Simulation summary

D03 Ta3W (space group Fm-3m), metal: Al by r2SCAN meta-GGA → reductive stability limit versus aluminum metal 0.29 V, Al capacity of the first reduction step 55 mAh/g